crystal; symmetry; system; method; lattice thermal conductivity in its best direction at 100 K by the Boltzmann equation in HSE06 [W/(m K)]; mean lattice thermal conductivity with one isotope of each element at 100 K by the Boltzmann equation in HSE06 [W/(m K)]; share of the heat-carrying phonons' scattering that is by four-phonon collisions at 100 K by the Boltzmann equation in HSE06 [%]; free path beyond which half of the heat is carried at 100 K by the Boltzmann equation in HSE06 [nm]; lattice thermal conductivity along a at 100 K by the Boltzmann equation in HSE06 [W/(m K)]; lattice thermal conductivity along b at 100 K by the Boltzmann equation in HSE06 [W/(m K)]
LiYF4; P4/nbm; temperature: 100; HSE06; 45.77; 38.34; 1.0; 162.2; 45.77; 45.77